{"formula": "gallium nitride (GaN)", "case": "Zn–Li defect pair (Zn_Ga–Li_Ga), total spin moment of 2 μB in the -1 charge state and 1 μB in the -2 charge state", "xc": "r²SCAN", "remark": "the pair isn't bound at some charges", "configuration coordinate displacement ΔQ for the -1/-2 transition [amu^½ Å]": 0.69, "maximum ionic displacement between the -1 and -2 charge states [Å]": 0.07}
{"formula": "pristine Ni(111)", "case": "ordered monolayer of the alkyne C20H38 (R-C≡CH → RCC* + ½ H2, R = octadecyl), Γ = 5.5 molecules nm⁻², 2/cell", "xc": "BEEF-vdW on rev-vdW-DF2 geometries", "remark": "this kind of calculation missed its lab check; such changes were mostly too negative", "work function shift relative to the uncoated surface [eV]": -1.32}
{"formula": "monoclinic zirconia", "sg": "P21/c", "case": "Ti–C defect pair (Ti_Zr–C_O), lowest-energy configuration for each charge state", "xc": "DD-r²SCAN", "remark": "not checked against measurements", "ΔV_rel (q = +2, E_F = E_V) [Å³]": -3.9, "relaxation volume of the defect with charge +2, electron chemical potential at the CBM [Å³]": -3.3, "slope of defect formation energy vs. (001) biaxial tensile strain, charge state +2, Fermi level at VBM [meV/%]": 80, "slope of defect formation energy vs. tensile strain, uniaxial stress along [100], charge +2, Fermi level at the valence band edge [meV/%]": 19}
{"formula": "bare AlN(10-10)", "case": "etch step *AlCl + HCl(g) → *AlCl-Cl + H (on 1 N), where Cl is shared with Al (HCl splitting its H-Cl bond; once the site has reacted with 1 HCl), 0.93 nm² cell", "xc": "r²SCAN+rVV10", "remark": "the molecule first splits at other atoms; the saddle covers only a later part of the step", "zero-point correction to the activation barrier (from the start of the path) [eV]": -0.02, "ZPE correction to E_TS (referenced to the separated reactants) [eV]": 0.14}
{"formula": "Ru(cymene)(chd) adsorbed on Ru(0001) precovered with 7.5 O per nm²", "case": "1.59 nm² cell, chd: 1,3-cyclohexadiene, cymene: p-cymene", "xc": "rev-vdW-DF2", "remark": "this method missed its lab check on clean surfaces; includes a transfer of charge that depends on the cell, and is probably overstated", "ΔE_ads (negative for stable adsorption) [eV]": -1.25}
{"formula": "Cl interstitial in an amorphous In-Ga mixed oxide (In:Ga = 1:2 by moles of metal)", "case": "for E_F at the CB minimum and ½Cl2 as the reservoir, at the position where Cl settles at charge -1 as chloride, with bond distances to In of 2.56, 2.56 and 2.73 Å", "xc": "DD-PBE0", "remark": "a learned potential made the glass; not checked against measurements; one site in one model; includes a lasting rearrangement of the glass", "formation energy of the defect in the -1 charge state [eV]": -0.99}
{"formula": "*CHCHCHCHCH → *CHCHCHCHC + *H over Pt(111)", "xc": "harmonic transition-state theory on optB88-vdW//rev-vdW-DF2", "remark": "the same calculation in rev-vdW-DF2 missed its lab check on barriers", "log10 of the forward rate constant in s⁻¹ at 200 °C": 7.4, "log10 of the forward rate constant in s⁻¹ at 300 °C": 8.5, "log10 of the forward rate constant in s⁻¹ at 400 °C": 9.2, "log10(k_rev/s⁻¹) at 300 °C, per site at unit coverages": 7.1}
{"formula": "non-crystalline Ga-Zn oxide of metal composition Ga:Zn = 1:1", "case": "Ga atom (with a share of the trapped electrons; neighbours O at 1.89, 1.89 and 1.95 Å; nearest metal Ga at 2.64 Å; 1.67 Å from the defect) at an O vacancy (charge 0; the missing O was bonded to 3 Ga; nearest metals Ga at 1.6 Å, Ga at 1.7 Å, Ga at 2.4 Å, Zn at 3.0 Å and Zn at 3.4 Å)", "xc": "r²SCAN", "remark": "not checked against measurements; a learned potential made the glass; with the core hole its sign may differ", "initial-state Ga 1s binding energy relative to the average for gallium in the defect-free film [eV]": 0.28, "initial-state gallium 1s core-electron binding energy minus that of the same atom without the defect [eV]": 0.05}